Computed values

| Formula | Case | Functional | Remark | Result |
|---|---|---|---|---|
| thermal ALD of CoSi2 on Co/Si-terminated CoSi2(110) from Co(EtCp)2, then SiH4, then H2 | doses: 10 Pa for 2 s then 100 Pa for 10 s then 100 Pa for 10 s, with 5 s purges | a mean-field microkinetic model on r2SCAN+rVV10//rev-vdW-DF2 (worse than guessing on published processes) | this model missed its lab check; growth from the precursor alone may be false; the model has no sink for the precursor's carbon, so any that stays limits growth; no growth of CoSi2; that may be false, as this functional puts deposition too far uphill | net per-cycle Co growth at 100 °C 0.00 atoms/nm²; net per-cycle Si growth at 100 °C 0.00 atoms/nm²; net per-cycle Co growth at 300 °C 0.036 atoms/nm²; net per-cycle Si growth at 300 °C 0.071 atoms/nm² |
| AB thermal ALD cycle for Co on Co(0001) with A = Co(Me-amd)2 and B = Si2H6 | doses: 10 Pa for 2 s then 100 Pa for 10 s, with 5 s purges, Me-amd: N,N'-dimethylacetamidinate | a mean-field microkinetic model on RPBE//rev-vdW-DF2 (worse than guessing on published processes) | this model missed its lab check; the model has no sink for the precursor's carbon, so any that stays limits growth; saturation is unsure, as dense layers rebuild the surface; no growth of Co, with solid CoSi favoured; that may be false, as this functional puts deposition too far uphill | net per-cycle Co growth at 100 °C 0.00 atoms/nm²; net per-cycle Co growth at 200 °C 0.00 atoms/nm²; net per-cycle Co growth at 300 °C 0.00 atoms/nm²; net per-cycle Co growth at 400 °C 0.00 atoms/nm² |